Crystal, System, Method, Remark, "Surface energy γ (mean of both faces, relative to the crystal and free NH3 and H2O at 0 K) [J/m2]", "E_rel w.r.t. bulk monoclinic P21/c, NH3(g) and H2O(g) at 0 K [meV per cation]", "E_sub per O replaced by NH (referenced to the clean slab, NH3 consumed, H2O formed, negative if favored) [eV]"
a free-standing (110) film of 8 cation layers cut from monoclinic (P21/c) HfO2, with 3 × (O replaced by NH) on each face per 38 Å² cell, PBEsol on r²SCAN+rVV10 geometries, not checked against measurements, 2.86, 846.3, 1.051